Relaxed structures from a DFT study of an adatom of Au on free-standing monolayer TiS3

They can include metastable forms and reference structures, such as a clean host or a free molecule. Learned potentials proposed many of the starting structures, and made any amorphous part.

A slab (AuS144Ti48, net moment 3 μB), relaxed in r2SCAN+rVV10:
193
Lattice="20.407 0 0 0 20.027 0 0 0 22" pbc="T T F"
S 6.799 1.487 7.849
S 10.204 1.49 7.84
S 13.61 1.487 7.849
S 10.204 3.525 7.838
S 10.203 16.482 7.847
S 10.203 18.517 7.835
S 0.001 1.467 7.906
S 3.396 1.484 7.87
S 17.012 1.484 7.87
S 0 3.502 7.898
S 3.388 3.519 7.883
S 6.792 3.522 7.852
S 13.616 3.522 7.851
S 17.02 3.519 7.884
S 0 6.477 7.889
S 3.396 6.485 7.878
S 6.799 6.49 7.868
S 10.204 6.492 7.865
S 13.609 6.49 7.868
S 17.011 6.485 7.878
S 0 8.511 7.888
S 3.394 8.519 7.885
S 6.796 8.524 7.873
S 10.204 8.526 7.866
S 13.612 8.524 7.873
S 17.014 8.519 7.886
S 0 11.488 7.893
S 3.394 11.488 7.885
S 6.796 11.487 7.873
S 10.203 11.484 7.87
S 13.61 11.487 7.872
S 17.013 11.488 7.884
S 0 13.522 7.884
S 3.397 13.522 7.881
S 6.799 13.521 7.873
S 10.203 13.518 7.867
S 13.608 13.521 7.873
S 17.01 13.522 7.881
S 0 16.494 7.914
S 3.391 16.489 7.899
S 6.787 16.489 7.863
S 13.619 16.489 7.863
S 17.015 16.489 7.898
S 0 18.528 7.905
S 3.392 18.525 7.895
S 6.787 18.524 7.866
S 13.62 18.524 7.865
S 17.015 18.524 7.894
Ti 8.505 2.505 9.341
Ti 11.903 2.505 9.341
Ti 8.506 17.506 9.346
Ti 11.901 17.506 9.345
Ti 1.711 2.489 9.391
Ti 5.106 2.5 9.363
Ti 15.302 2.5 9.363
Ti 18.697 2.489 9.391
Ti 1.7 7.496 9.389
Ti 5.1 7.502 9.376
Ti 8.502 7.507 9.366
Ti 11.905 7.507 9.366
Ti 15.308 7.502 9.376
Ti 18.708 7.496 9.389
Ti 1.7 12.507 9.39
Ti 5.101 12.504 9.379
Ti 8.502 12.503 9.37
Ti 11.904 12.502 9.37
Ti 15.306 12.504 9.378
Ti 18.707 12.506 9.39
Ti 1.707 17.519 9.399
Ti 5.105 17.511 9.385
Ti 15.301 17.511 9.383
Ti 18.699 17.518 9.398
S 8.517 20.021 10.222
S 11.891 20.021 10.222
S 5.122 -0.001 10.257
S 15.286 -0.001 10.256
S 1.696 4.981 10.295
S 5.098 4.999 10.271
S 8.503 5.005 10.254
S 11.906 5.005 10.255
S 15.31 4.999 10.272
S 18.712 4.982 10.295
S 1.699 9.999 10.288
S 5.1 10.003 10.279
S 8.502 10.004 10.272
S 11.905 10.004 10.272
S 15.307 10.003 10.279
S 18.708 9.999 10.288
S 1.697 15.013 10.301
S 5.099 15.01 10.28
S 8.502 15.007 10.262
S 11.905 15.007 10.262
S 15.307 15.009 10.279
S 18.71 15.013 10.301
S 1.743 19.999 10.276
S 18.662 20 10.274
S 3.419 2.487 11.145
S 6.813 2.504 11.116
S 10.204 2.508 11.104
S 13.595 2.504 11.116
S 16.989 2.487 11.145
S 3.405 7.494 11.147
S 6.804 7.5 11.136
S 10.204 7.504 11.13
S 13.603 7.5 11.136
S 17.003 7.494 11.147
S 3.405 12.504 11.15
S 6.805 12.506 11.139
S 10.203 12.508 11.134
S 13.601 12.506 11.139
S 17.002 12.504 11.149
S 6.818 17.511 11.122
S 10.204 17.513 11.109
S 13.589 17.511 11.122
S 0 2.476 11.17
S 0 7.492 11.154
S 0 12.503 11.158
S -0.001 17.529 11.187
S 3.401 17.515 11.177
S 17.005 17.514 11.175
Ti 20.404 19.989 11.916
Ti 6.845 0.018 11.996
Ti 10.205 0.016 11.993
Ti 13.564 0.017 11.997
Ti 3.404 4.986 12.05
Ti 6.807 4.998 12.026
Ti 10.204 5.002 12.017
Ti 13.601 4.998 12.026
Ti 17.003 4.987 12.05
Ti 3.403 9.998 12.049
Ti 6.804 10.002 12.04
Ti 10.204 10.005 12.036
Ti 13.603 10.002 12.04
Ti 17.005 9.998 12.049
Ti 6.809 15.012 12.036
Ti 10.203 15.016 12.025
Ti 13.597 15.012 12.035
Ti 0.001 4.986 12.073
Ti 0 9.996 12.056
Ti 0 14.983 12.068
Ti 3.414 15.001 12.052
Ti 16.992 15.001 12.051
Ti 3.476 19.982 12.056
Ti 16.931 19.98 12.055
S 1.741 0.991 13.438
S 18.663 0.986 13.443
S 8.516 1.02 13.522
S 11.891 1.02 13.522
S 5.122 3.961 13.522
S 8.511 3.981 13.521
S 11.898 3.98 13.521
S 15.287 3.962 13.523
S 1.703 6.023 13.531
S 8.506 6.015 13.524
S 11.901 6.015 13.524
S 18.705 6.022 13.533
S 5.109 8.975 13.537
S 8.506 8.987 13.54
S 11.901 8.987 13.54
S 15.299 8.975 13.538
S 1.702 11.016 13.55
S 8.504 11.022 13.538
S 11.903 11.022 13.538
S 5.12 13.98 13.534
S 8.511 13.999 13.531
S 11.895 13.999 13.53
S 15.285 13.98 13.533
S 8.505 16.034 13.534
S 11.903 16.034 13.534
S 5.273 18.979 13.49
S 8.547 19.015 13.49
S 11.863 19.015 13.491
S 15.138 18.979 13.492
S 5.128 0.976 13.571
S 15.278 0.976 13.57
S 1.716 3.986 13.593
S 18.693 3.985 13.591
S 5.106 5.996 13.55
S 15.302 5.996 13.55
S 1.705 8.982 13.558
S 18.702 8.982 13.557
S 5.104 11.009 13.553
S 15.304 11.01 13.553
S 18.706 11.016 13.55
S 1.714 13.973 13.562
S 18.69 13.973 13.56
S 1.704 16.012 13.569
S 5.101 16.014 13.562
S 15.307 16.014 13.561
S 18.704 16.011 13.569
Au 0.007 18.452 14.124
S 2.216 19.135 14.165
S 18.2 19.123 14.16

A slab (AuS144Ti48, charge +1), relaxed in HSE06:
193
Lattice="20.373 0 0 0 20.0266 0 0 0 22" pbc="T T F"
S 6.789 1.497 7.837
S 10.187 1.498 7.83
S 13.585 1.497 7.837
S 6.783 3.522 7.842
S 10.187 3.523 7.829
S 13.592 3.522 7.842
S 10.186 16.481 7.843
S 10.186 18.506 7.828
S 0.001 1.479 7.892
S 3.39 1.495 7.857
S 16.984 1.495 7.857
S 0.001 3.502 7.895
S 3.381 3.519 7.877
S 16.993 3.519 7.877
S 0 6.484 7.89
S 3.389 6.491 7.879
S 6.786 6.496 7.869
S 10.186 6.497 7.864
S 13.587 6.496 7.868
S 16.984 6.491 7.879
S 0 8.508 7.89
S 3.387 8.515 7.886
S 6.784 8.519 7.872
S 10.187 8.521 7.865
S 13.59 8.519 7.872
S 16.986 8.515 7.886
S 0 11.493 7.898
S 3.387 11.493 7.889
S 6.784 11.49 7.876
S 10.186 11.486 7.872
S 13.589 11.49 7.875
S 16.986 11.493 7.888
S 0 13.516 7.895
S 3.39 13.517 7.89
S 6.786 13.513 7.877
S 10.186 13.51 7.868
S 13.586 13.513 7.876
S 16.983 13.516 7.89
S 0.001 16.497 7.919
S 3.385 16.493 7.901
S 6.774 16.489 7.862
S 13.599 16.489 7.861
S 16.988 16.493 7.9
S 0 18.521 7.905
S 3.387 18.517 7.894
S 6.774 18.514 7.862
S 13.599 18.513 7.861
S 16.987 18.517 7.893
Ti 5.103 2.509 9.336
Ti 8.493 2.509 9.316
Ti 11.881 2.509 9.316
Ti 15.271 2.509 9.336
Ti 8.488 7.506 9.349
Ti 11.885 7.506 9.349
Ti 8.494 17.499 9.325
Ti 11.879 17.499 9.325
Ti 1.711 2.497 9.368
Ti 18.663 2.497 9.368
Ti 1.697 7.497 9.374
Ti 5.092 7.502 9.36
Ti 15.281 7.502 9.36
Ti 18.676 7.497 9.374
Ti 1.698 12.503 9.38
Ti 5.094 12.501 9.367
Ti 8.489 12.5 9.356
Ti 11.884 12.5 9.355
Ti 15.279 12.501 9.366
Ti 18.675 12.503 9.38
Ti 1.707 17.515 9.383
Ti 5.101 17.506 9.37
Ti 15.272 17.505 9.368
Ti 18.666 17.514 9.382
S 5.111 0.006 10.225
S 15.263 0.006 10.224
S 8.488 5.003 10.233
S 11.885 5.003 10.233
S 8.487 15.007 10.243
S 11.885 15.007 10.242
S 1.737 19.994 10.249
S 8.502 20.02 10.192
S 11.873 20.02 10.192
S 18.636 19.994 10.249
S 1.693 4.974 10.277
S 5.09 4.996 10.251
S 15.284 4.996 10.25
S 18.681 4.974 10.276
S 1.695 9.999 10.274
S 5.09 10.003 10.263
S 8.487 10.004 10.255
S 11.886 10.004 10.254
S 15.283 10.003 10.263
S 18.678 9.999 10.273
S 1.693 15.018 10.291
S 5.09 15.013 10.265
S 15.283 15.013 10.264
S 18.68 15.018 10.291
S 0.001 2.459 11.136
S 3.421 2.479 11.113
S 6.805 2.499 11.087
S 10.187 2.502 11.076
S 13.569 2.499 11.086
S 16.954 2.479 11.113
S 0 7.488 11.133
S 3.398 7.491 11.125
S 6.793 7.498 11.113
S 10.187 7.502 11.107
S 13.581 7.498 11.113
S 16.975 7.491 11.125
S 0 12.504 11.141
S 3.399 12.505 11.132
S 6.794 12.507 11.119
S 10.186 12.507 11.113
S 13.579 12.507 11.119
S 16.974 12.505 11.131
S 6.81 17.513 11.098
S 10.187 17.515 11.084
S 13.563 17.513 11.097
S 0 17.537 11.174
S 3.395 17.519 11.155
S 16.977 17.518 11.154
Ti -0.001 19.963 11.859
Ti 6.851 0.018 11.96
Ti 10.187 0.014 11.959
Ti 13.523 0.017 11.96
Ti 0 4.991 12.048
Ti 3.401 4.988 12.024
Ti 6.798 5.001 11.998
Ti 10.187 5.004 11.989
Ti 13.576 5 11.998
Ti 16.973 4.988 12.024
Ti 0 9.992 12.035
Ti 3.398 9.994 12.027
Ti 6.793 10 12.016
Ti 10.186 10.002 12.011
Ti 13.58 10 12.016
Ti 16.975 9.994 12.027
Ti 3.411 14.993 12.032
Ti 6.801 15.007 12.011
Ti 10.187 15.011 11.999
Ti 13.571 15.007 12.01
Ti 16.961 14.992 12.031
Ti 3.505 19.979 12.005
Ti 16.868 19.978 12.004
Ti 0 14.971 12.052
S 1.739 0.975 13.34
S 18.632 0.972 13.343
S 5.267 18.98 13.425
S 8.533 19.019 13.441
S 11.843 19.019 13.441
S 15.11 18.98 13.425
S 5.107 0.969 13.514
S 8.5 1.017 13.468
S 11.873 1.017 13.468
S 15.265 0.97 13.512
S 1.712 3.991 13.548
S 5.114 3.966 13.478
S 8.497 3.985 13.477
S 11.877 3.985 13.476
S 15.26 3.967 13.479
S 18.662 3.99 13.546
S 1.702 6.016 13.493
S 5.098 5.99 13.51
S 8.493 6.009 13.482
S 11.881 6.009 13.482
S 15.275 5.99 13.509
S 18.671 6.015 13.493
S 1.702 8.986 13.522
S 5.101 8.977 13.497
S 8.492 8.989 13.499
S 11.881 8.989 13.499
S 15.272 8.977 13.497
S 18.67 8.985 13.521
S 1.699 11.009 13.51
S 5.095 11 13.515
S 8.49 11.013 13.498
S 11.883 11.013 13.498
S 15.278 11 13.515
S 18.674 11.009 13.51
S 1.712 13.979 13.533
S 5.116 13.98 13.496
S 8.498 14.001 13.491
S 11.875 14.001 13.491
S 15.257 13.98 13.495
S 18.659 13.978 13.532
S 1.703 16.005 13.522
S 5.095 16.004 13.523
S 8.492 16.026 13.491
S 11.882 16.026 13.491
S 15.279 16.004 13.522
S 18.669 16.005 13.522
Au 0.005 18.53 14.172
S 2.219 19.168 14.17
S 18.162 19.159 14.163

A slab (AuS144Ti48, net moment 1 μB), relaxed in HSE06:
193
Lattice="20.373 0 0 0 20.0266 0 0 0 22" pbc="T T F"
S 3.383 1.482 7.843
S 6.781 1.49 7.813
S 10.184 1.495 7.798
S 13.585 1.494 7.81
S 16.976 1.498 7.821
S 6.774 3.515 7.818
S 10.183 3.52 7.799
S 13.59 3.519 7.811
S 16.985 3.523 7.841
S 3.391 6.485 7.842
S 6.786 6.49 7.834
S 10.185 6.494 7.829
S 13.584 6.494 7.831
S 16.981 6.493 7.837
S 0.001 8.505 7.846
S 3.389 8.51 7.847
S 6.783 8.515 7.837
S 10.184 8.518 7.829
S 13.586 8.519 7.833
S 16.984 8.517 7.845
S 3.39 11.491 7.849
S 6.786 11.49 7.836
S 10.187 11.486 7.834
S 13.588 11.492 7.835
S 16.984 11.494 7.846
S 3.394 13.516 7.847
S 6.788 13.515 7.839
S 10.187 13.511 7.83
S 13.587 13.517 7.837
S 16.983 13.519 7.845
S 6.774 16.493 7.826
S 10.187 16.483 7.808
S 13.6 16.495 7.823
S 6.778 18.518 7.833
S 10.191 18.508 7.794
S 13.605 18.519 7.827
S -0.001 1.465 7.879
S 0.006 3.49 7.858
S 3.377 3.507 7.858
S 0 6.479 7.852
S 0.001 11.494 7.853
S 0.003 13.519 7.852
S 0 16.503 7.873
S 3.387 16.492 7.867
S 16.988 16.495 7.863
S 0.007 18.528 7.878
S 3.394 18.517 7.862
S 16.995 18.519 7.856
Ti 5.092 2.498 9.318
Ti 8.489 2.504 9.288
Ti 11.882 2.506 9.287
Ti 15.276 2.505 9.31
Ti 18.659 2.492 9.33
Ti 1.696 7.494 9.336
Ti 5.09 7.498 9.327
Ti 8.487 7.503 9.317
Ti 11.884 7.505 9.315
Ti 15.281 7.503 9.322
Ti 18.675 7.498 9.334
Ti 1.698 12.505 9.34
Ti 5.093 12.502 9.329
Ti 8.489 12.501 9.319
Ti 11.886 12.502 9.318
Ti 15.282 12.505 9.326
Ti 18.677 12.506 9.337
Ti 5.094 17.508 9.339
Ti 8.494 17.501 9.292
Ti 11.885 17.503 9.29
Ti 15.283 17.514 9.333
Ti 1.702 2.478 9.355
Ti 1.701 17.517 9.355
Ti 18.677 17.518 9.354
S 5.113 0.001 10.211
S 15.254 0.003 10.203
S 1.694 4.982 10.239
S 5.087 4.996 10.22
S 8.486 5.003 10.201
S 11.884 5.005 10.198
S 15.282 5.002 10.214
S 18.676 4.994 10.232
S 1.697 9.999 10.23
S 5.091 10.001 10.223
S 8.487 10.002 10.216
S 11.885 10.003 10.215
S 15.281 10.004 10.221
S 18.677 10.001 10.229
S 1.698 15.008 10.245
S 5.092 15.008 10.227
S 8.489 15.002 10.205
S 11.887 15.004 10.203
S 15.285 15.01 10.223
S 18.679 15.008 10.241
S 1.75 19.974 10.239
S 8.505 20.019 10.164
S 11.867 20.02 10.162
S 18.581 20.016 10.204
S 10.187 2.504 11.043
S 10.191 17.509 11.046
S 3.41 2.481 11.094
S 6.804 2.5 11.058
S 13.57 2.504 11.052
S 16.963 2.495 11.082
S 20.355 2.5 11.112
S -0.001 7.496 11.091
S 3.397 7.494 11.088
S 6.791 7.498 11.078
S 10.186 7.502 11.071
S 13.58 7.501 11.075
S 16.973 7.5 11.084
S 0 12.502 11.095
S 3.4 12.501 11.091
S 6.795 12.503 11.08
S 10.188 12.505 11.074
S 13.581 12.505 11.078
S 16.975 12.503 11.088
S 0.002 17.516 11.136
S 3.398 17.507 11.122
S 6.813 17.506 11.062
S 13.568 17.507 11.058
S 16.986 17.509 11.116
Ti 6.845 0.008 11.93
Ti 10.194 0.007 11.926
Ti 13.547 0.007 11.926
Ti 20.325 0.026 11.882
Ti 3.394 4.985 11.99
Ti 6.793 4.995 11.965
Ti 10.186 4.999 11.954
Ti 13.578 4.997 11.961
Ti 16.975 4.992 11.982
Ti 20.369 4.993 12.003
Ti 0 9.998 11.988
Ti 3.396 9.996 11.983
Ti 6.792 9.999 11.975
Ti 10.187 10.002 11.971
Ti 13.581 10.001 11.973
Ti 16.977 9.999 11.981
Ti 0 14.997 12.001
Ti 3.405 14.997 11.992
Ti 6.799 15.007 11.971
Ti 10.189 15.012 11.958
Ti 13.578 15.01 11.968
Ti 16.971 15 11.988
Ti 3.471 19.967 11.996
Ti 16.933 19.97 11.982
S 1.801 0.979 13.394
S 8.508 1.012 13.434
S 11.865 1.013 13.429
S 18.537 0.995 13.419
S 5.109 3.963 13.446
S 8.496 3.982 13.444
S 11.88 3.983 13.442
S 15.265 3.968 13.442
S 8.491 6.007 13.447
S 11.879 6.008 13.445
S 18.67 6.028 13.449
S 11.882 16.027 13.449
S 5.268 18.972 13.401
S 8.538 19.014 13.413
S 11.853 19.015 13.413
S 15.135 18.976 13.398
S 5.137 0.962 13.479
S 15.231 0.967 13.46
S 1.706 3.992 13.51
S 18.662 4.001 13.509
S 1.695 6.02 13.455
S 5.096 5.988 13.477
S 15.272 5.993 13.471
S 1.701 8.989 13.478
S 5.099 8.976 13.456
S 8.492 8.989 13.46
S 11.883 8.99 13.459
S 15.275 8.98 13.455
S 18.672 8.992 13.479
S 1.698 11.013 13.468
S 5.095 11.001 13.475
S 8.49 11.014 13.458
S 11.883 11.015 13.458
S 15.277 11.005 13.471
S 18.673 11.017 13.464
S 1.709 13.985 13.483
S 5.115 13.979 13.456
S 8.501 14 13.452
S 11.88 14.002 13.451
S 15.264 13.984 13.454
S 18.665 13.988 13.484
S 1.702 16.013 13.481
S 5.096 16.004 13.484
S 8.493 16.025 13.451
S 15.278 16.009 13.478
S 18.67 16.017 13.475
Au 0.013 18.573 14.206
S 2.247 19.147 14.192
S 18.161 19.139 14.192

A slab (AuS144Ti48, charge -1), relaxed in r2SCAN+rVV10:
193
Lattice="20.407 0 0 0 20.027 0 0 0 22" pbc="T T F"
S 6.798 1.485 7.841
S 10.203 1.486 7.833
S 13.608 1.485 7.841
S 6.794 3.521 7.845
S 10.203 3.522 7.833
S 13.613 3.521 7.845
S 10.204 16.475 7.841
S 10.204 18.511 7.831
S 0 1.467 7.898
S 3.395 1.484 7.861
S 17.012 1.484 7.861
S 0 3.502 7.89
S 3.389 3.519 7.876
S 17.018 3.519 7.876
S 0 6.474 7.894
S 3.395 6.482 7.883
S 6.798 6.486 7.873
S 10.204 6.487 7.869
S 13.61 6.486 7.873
S 17.013 6.482 7.883
S 0 8.509 7.891
S 3.394 8.517 7.889
S 6.796 8.521 7.876
S 10.204 8.522 7.869
S 13.612 8.521 7.876
S 17.014 8.517 7.889
S 0.001 11.486 7.901
S 3.393 11.487 7.891
S 6.796 11.483 7.878
S 10.204 11.48 7.874
S 13.612 11.483 7.878
S 17.015 11.487 7.891
S 0.001 13.521 7.898
S 3.397 13.522 7.893
S 6.799 13.518 7.881
S 10.204 13.515 7.873
S 13.61 13.518 7.881
S 17.011 13.522 7.893
S 0 16.491 7.918
S 3.39 16.487 7.897
S 6.787 16.483 7.858
S 13.621 16.483 7.858
S 17.018 16.487 7.897
S 0 18.526 7.904
S 3.394 18.523 7.895
S 6.789 18.518 7.862
S 13.618 18.519 7.862
S 17.013 18.523 7.895
Ti 8.506 2.501 9.339
Ti 11.901 2.501 9.339
Ti 8.508 17.499 9.345
Ti 11.899 17.499 9.345
Ti 1.712 2.492 9.387
Ti 5.108 2.501 9.358
Ti 15.299 2.501 9.358
Ti 18.695 2.492 9.387
Ti 1.7 7.493 9.396
Ti 5.1 7.498 9.383
Ti 8.502 7.502 9.372
Ti 11.906 7.502 9.372
Ti 15.308 7.498 9.383
Ti 18.708 7.493 9.396
Ti 1.701 12.504 9.402
Ti 5.102 12.501 9.388
Ti 8.503 12.499 9.377
Ti 11.905 12.499 9.377
Ti 15.306 12.501 9.388
Ti 18.707 12.504 9.402
Ti 1.71 17.515 9.402
Ti 5.11 17.505 9.385
Ti 15.297 17.505 9.385
Ti 18.697 17.515 9.402
S 5.119 -0.001 10.244
S 15.288 -0.001 10.244
S 8.515 20.016 10.211
S 11.892 20.016 10.211
S 1.696 4.977 10.292
S 5.098 4.995 10.268
S 8.502 5 10.251
S 11.905 5 10.251
S 15.309 4.995 10.268
S 18.712 4.977 10.292
S 1.699 9.997 10.291
S 5.099 9.999 10.281
S 8.502 10 10.272
S 11.906 10 10.272
S 15.309 9.999 10.281
S 18.709 9.997 10.291
S 1.696 15.014 10.307
S 5.099 15.007 10.281
S 8.502 15.003 10.26
S 11.906 15.003 10.26
S 15.309 15.007 10.281
S 18.711 15.014 10.307
S 1.741 19.997 10.266
S 18.666 19.997 10.266
S 3.42 2.481 11.143
S 6.813 2.498 11.117
S 10.203 2.501 11.106
S 13.594 2.498 11.117
S 16.987 2.481 11.143
S 6.804 7.497 11.143
S 10.204 7.5 11.137
S 13.604 7.497 11.143
S 6.806 12.503 11.149
S 10.204 12.504 11.143
S 13.602 12.503 11.149
S 6.82 17.507 11.126
S 10.204 17.51 11.113
S 13.587 17.507 11.126
S 0 2.468 11.167
S 0 7.487 11.163
S 3.404 7.49 11.155
S 17.004 7.49 11.155
S 0 12.501 11.17
S 3.405 12.501 11.161
S 17.002 12.501 11.161
S 0 17.529 11.196
S 3.407 17.515 11.181
S 17.001 17.515 11.181
Ti 0 19.972 11.885
Ti 6.858 0.014 11.991
Ti 10.203 0.011 11.988
Ti 13.549 0.014 11.991
Ti 3.405 4.982 12.049
Ti 6.808 4.994 12.025
Ti 10.204 4.998 12.016
Ti 13.6 4.994 12.025
Ti 17.002 4.982 12.049
Ti 6.804 9.998 12.041
Ti 10.204 10 12.037
Ti 13.603 9.998 12.041
Ti 6.812 15.009 12.037
Ti 10.204 15.013 12.026
Ti 13.595 15.009 12.037
Ti 3.505 19.978 12.037
Ti 16.902 19.977 12.037
Ti 0 4.983 12.072
Ti 0 9.99 12.06
Ti 3.403 9.992 12.052
Ti 17.005 9.992 12.052
Ti 0 14.974 12.077
Ti 3.417 14.995 12.057
Ti 16.99 14.995 12.057
S 1.744 0.971 13.411
S 18.663 0.971 13.411
S 8.516 1.019 13.519
S 11.891 1.019 13.519
S 5.122 3.956 13.523
S 8.51 3.974 13.52
S 11.897 3.974 13.52
S 15.286 3.956 13.523
S 1.703 6.013 13.54
S 8.506 6.009 13.528
S 11.901 6.009 13.528
S 18.704 6.013 13.539
S 5.109 8.969 13.542
S 8.506 8.982 13.543
S 11.902 8.982 13.543
S 15.298 8.969 13.542
S 8.505 11.018 13.542
S 11.903 11.017 13.542
S 5.125 13.976 13.542
S 8.513 13.996 13.536
S 11.895 13.996 13.536
S 15.283 13.976 13.542
S 8.505 16.033 13.536
S 11.903 16.033 13.536
S 5.275 18.975 13.479
S 8.547 19.011 13.487
S 11.86 19.011 13.487
S 15.132 18.974 13.479
S 5.125 0.975 13.56
S 15.282 0.975 13.56
S 1.715 3.975 13.587
S 18.692 3.975 13.587
S 5.105 5.991 13.554
S 15.302 5.991 13.554
S 1.706 8.975 13.563
S 18.702 8.975 13.563
S 1.702 11.01 13.557
S 5.104 11.005 13.558
S 15.304 11.005 13.558
S 18.706 11.01 13.557
S 1.718 13.969 13.573
S 18.69 13.969 13.573
S 1.706 16.008 13.575
S 5.102 16.012 13.566
S 15.306 16.012 13.566
S 18.702 16.008 13.575
Au 0 18.467 14.118
S 2.212 19.119 14.169
S 18.194 19.119 14.169

A slab (AuS144Ti48, charge -1), relaxed in r2SCAN+rVV10:
193
Lattice="20.407 0 0 0 20.027 0 0 0 22" pbc="T T F"
S 6.79 11.476 7.846
S 10.2 11.475 7.835
S 13.61 11.476 7.846
S 6.795 13.512 7.842
S 10.2 13.511 7.834
S 13.605 13.512 7.842
S 10.2 16.513 7.832
S 10.2 18.549 7.842
S 3.393 1.475 7.894
S 6.794 1.478 7.882
S 10.2 1.482 7.874
S 13.606 1.478 7.882
S 17.007 1.475 7.895
S 20.404 1.476 7.898
S 3.389 3.51 7.891
S 6.792 3.513 7.878
S 10.2 3.517 7.875
S 13.608 3.513 7.879
S 17.011 3.51 7.892
S 20.403 3.511 7.902
S 3.39 6.48 7.889
S 6.792 6.476 7.876
S 10.2 6.475 7.869
S 13.608 6.476 7.876
S 17.01 6.48 7.889
S 20.404 6.488 7.892
S 3.391 8.515 7.884
S 6.794 8.511 7.873
S 10.2 8.51 7.869
S 13.607 8.511 7.873
S 17.009 8.515 7.883
S 20.404 8.523 7.895
S 3.385 11.478 7.878
S 17.014 11.478 7.878
S 20.403 11.496 7.891
S 3.391 13.513 7.863
S 17.008 13.513 7.863
S 20.403 13.53 7.899
S 3.39 16.501 7.897
S 6.785 16.505 7.863
S 13.615 16.505 7.864
S 17.01 16.501 7.897
S 20.403 16.498 7.906
S 3.386 18.537 7.899
S 6.783 18.541 7.86
S 13.617 18.541 7.86
S 17.014 18.537 7.899
S 20.403 18.533 7.92
Ti 8.502 12.496 9.34
Ti 11.898 12.496 9.34
Ti 8.505 17.525 9.346
Ti 11.895 17.525 9.346
Ti 1.697 2.493 9.403
Ti 5.098 2.496 9.389
Ti 8.499 2.498 9.378
Ti 11.901 2.497 9.378
Ti 15.302 2.496 9.389
Ti 18.703 2.493 9.403
Ti 1.696 7.504 9.397
Ti 5.096 7.499 9.383
Ti 8.498 7.495 9.373
Ti 11.902 7.495 9.373
Ti 15.304 7.499 9.383
Ti 18.704 7.504 9.397
Ti 1.708 12.505 9.389
Ti 5.105 12.496 9.36
Ti 15.295 12.496 9.36
Ti 18.691 12.505 9.389
Ti 1.706 17.509 9.404
Ti 5.107 17.519 9.386
Ti 15.293 17.519 9.387
Ti 18.693 17.509 9.404
S 5.116 14.998 10.245
S 8.511 15.007 10.212
S 11.888 15.007 10.212
S 15.284 14.998 10.245
S 1.695 5 10.291
S 5.095 4.998 10.281
S 8.498 4.996 10.273
S 11.902 4.996 10.273
S 15.305 4.997 10.281
S 18.705 5 10.291
S 1.692 10.02 10.293
S 5.094 10.002 10.269
S 8.498 9.997 10.252
S 11.902 9.996 10.252
S 15.306 10.002 10.269
S 18.708 10.02 10.293
S 1.738 15.027 10.268
S 18.662 15.027 10.269
S 1.692 20.01 10.309
S 5.095 20.017 10.282
S 8.498 20.021 10.261
S 11.902 20.021 10.261
S 15.306 20.017 10.282
S 18.707 20.01 10.309
S 6.802 2.494 11.15
S 10.2 2.493 11.144
S 13.598 2.494 11.15
S 6.8 7.5 11.144
S 10.2 7.497 11.138
S 13.6 7.5 11.144
S 3.416 12.516 11.145
S 6.809 12.499 11.118
S 10.2 12.496 11.107
S 13.59 12.499 11.118
S 16.983 12.516 11.145
S 6.817 17.517 11.127
S 10.2 17.514 11.114
S 13.583 17.516 11.127
S 3.402 2.496 11.162
S 16.999 2.495 11.162
S 20.404 2.496 11.171
S 3.4 7.507 11.156
S 17 7.507 11.156
S 20.404 7.51 11.163
S 20.403 12.53 11.169
S 3.403 17.509 11.183
S 16.997 17.509 11.184
S 20.403 17.493 11.198
Ti 20.404 15.05 11.886
Ti 6.801 4.999 12.042
Ti 10.2 4.996 12.037
Ti 13.6 4.999 12.042
Ti 6.804 10.002 12.025
Ti 10.2 9.999 12.017
Ti 13.596 10.002 12.025
Ti 3.501 15.046 12.039
Ti 6.854 14.983 11.992
Ti 10.199 14.985 11.989
Ti 13.545 14.982 11.991
Ti 16.898 15.045 12.039
Ti 6.808 20.015 12.038
Ti 10.2 20.011 12.027
Ti 13.591 20.015 12.038
Ti 3.413 0.002 12.058
Ti 16.986 0.002 12.059
Ti 20.403 0.022 12.079
Ti 3.399 5.005 12.052
Ti 17.001 5.004 12.053
Ti 20.404 5.007 12.06
Ti 3.402 10.015 12.05
Ti 16.998 10.014 12.05
Ti 20.403 10.014 12.073
S 1.741 14.026 13.414
S 18.658 14.024 13.413
S 5.121 1.021 13.543
S 8.509 1.001 13.537
S 11.891 1.001 13.537
S 15.279 1.02 13.543
S 8.501 3.979 13.542
S 11.899 3.979 13.542
S 5.106 6.028 13.542
S 8.503 6.015 13.543
S 11.898 6.015 13.543
S 15.295 6.027 13.542
S 1.699 8.983 13.541
S 8.502 8.987 13.529
S 11.897 8.987 13.529
S 18.7 8.983 13.54
S 5.118 11.041 13.524
S 8.507 11.023 13.521
S 11.893 11.022 13.521
S 15.282 11.041 13.523
S 8.512 13.978 13.52
S 11.887 13.978 13.52
S 5.271 16.049 13.481
S 8.543 16.013 13.488
S 11.856 16.013 13.488
S 15.127 16.049 13.48
S 8.502 18.991 13.537
S 11.898 18.991 13.537
S 1.714 1.029 13.574
S 18.686 1.028 13.575
S 1.699 3.987 13.558
S 5.1 3.992 13.558
S 15.3 3.992 13.558
S 18.702 3.986 13.557
S 1.702 6.022 13.564
S 18.699 6.021 13.564
S 5.102 9.006 13.555
S 15.298 9.005 13.555
S 1.711 11.021 13.589
S 18.689 11.021 13.589
S 5.122 14.022 13.562
S 15.277 14.021 13.562
S 1.702 19.017 13.577
S 5.098 19.012 13.566
S 15.302 19.012 13.567
S 18.698 19.016 13.578
Au 20.399 16.559 14.121
S 2.205 15.907 14.165
S 18.188 15.902 14.168
